Calculated properties

- pair of neutral V and Kr atoms in vacuum, classical trajectories on the repulsive branch of the lowest potential curve found, at the stated c.m. energy: scalar-relativistic CCSD(T) (remark: not checked against measurements; less sure, as one determinant describes the pair poorly) momentum transfer cross-section σmt at a collision energy of 100 eV 4.13 Å², momentum transfer cross-section σmt at a collision energy of 300 eV 2.47 Å², momentum transfer cross-section σmt at a collision energy of 1000 eV 1.26 Å²
- a-InGaZnO₄ with 6.9 OH/nm², reaction O-SnMe(NMe2)2* + H2O → O-SnMe(NMe2)(OH)* + HNMe2 (co-reactant's ligand exchange; following O-H* + SnMe(NMe2)3 → O-SnMe(NMe2)2* + HNMe2; the grafted Sn is bonded to two O of the surface), cell cross-section 1.16 nm² parallel to the surface: r2SCAN+rVV10 (remark: one patch of a glass that a learned potential made) zero-point energy correction to the activation energy from the adsorbed state -0.08 eV, difference in zero-point energy between the transition state and the separated reactants 0.02 eV, ZPE correction to the adsorption energy of the unreacted adsorbed state 0.10 eV, ΔZPE of reaction (separated reactants → separated products) 0.08 eV